Computed values

## In_5 on bare Ge(100)-p(2×2) with tilted (buckled) dimers, putative global minimum, unreacted with the surface
r²SCAN+rVV10 results
remark: this method missed its lab check; may include a change of the surface itself; the flat form isn't level
energy to detach one atom as an isolated adatom: 0.38 eV

## 6-atom Ir cluster on CH3-terminated Si(111), with one CH3 per top-layer Si atom, putative global minimum, unreacted with the surface
GGA-PBEsol results
remark: the same calculation in r2SCAN+rVV10 missed its lab check; may include a change of the surface itself; an atom lies within the surface; a much lower form counts as reacted only by a slightly stretched bond; includes the cost of raising sunken adatoms to the surface; a larger cell may hold a lower, longer shape; rests on an intact structure that is metastable against reacting with the surface; a cluster changed between flat and heaped in this method; the flat form isn't level
energy to detach one atom as an isolated adatom: -0.70 eV

## a 4-atom Ru cluster on bare CoSi2(111), ending in a Si-Co-Si trilayer, lowest form found, unreacted with the surface
r²SCAN+rVV10 results
remark: this method missed its lab check; a much lower form counts as reacted only by a slightly stretched bond; rests on an intact structure that is metastable against reacting with the surface; the flat form isn't level
energy to detach one atom as an isolated adatom: 0.12 eV

## Al_6 cluster on the clean TiC(100) surface, putative global minimum, unreacted with the surface
GGA-PBEsol results
remark: the same calculation in r2SCAN+rVV10 missed its lab check; a much lower form may have been missed; a larger cell may hold a lower, longer shape
energy to detach one atom as an isolated adatom: 1.65 eV